Computed values

1. MnRu₂As [P4/mmm], spins parallel: DFT-HSE06 magnetic moment 0.98 μB/atom
2. Cr₅Al₂CN₂ [R3̄m], spins alternating (11-20) planes: DFT-PBEsol magnetic moment 0.00 μB/atom